Calculated properties

formula & symmetry & functional & other spins edge below the valence band top [eV] & other spins edge above the conduction band bottom [eV] \\
\hline
C28H28CoN2O12 & P-1 & r2SCAN+rVV10 & 0.79 & 0.00 \\
LaCeH2I4 & P-6m2 & r2SCAN+rVV10 & 1.61 & 0.71 \\
La4Co3MnO12 & P-1, no. 2 & r2SCAN+U & 0.33 & 1.03 \\
Cs8CmO6 & P-1, no. 2 & r2SCAN+rVV10 & 0.71 & 0.45 \\
Cs2Pu3S6 & C2/m, no. 12 & r2SCAN+rVV10 & 1.70 & 1.48 \\
MgCrF5 & P21/c & r2SCAN+U & 2.00 & 1.28 \\
C10H18Cl3EuN2O5 & P-1, no. 2 & r2SCAN+rVV10 & 0.01 & 2.95 \\
Ce2ThS5 & Pnma, no. 62 & r²SCAN & 1.00 & 0.29 \\
EuIBr & Pnma, no. 62 & r2SCAN+rVV10 & 2.43 & 0.44 \\
K2PuF6 & Immm, no. 71 & r2SCAN+U & 1.33 & 0.99 \\
InAm2NbO7 & Imma, no. 74 & r²SCAN & 2.03 & 1.05 \\
NiPdF6 & R-3, no. 148 & r2SCAN+U & 0.02 & 0.07 \\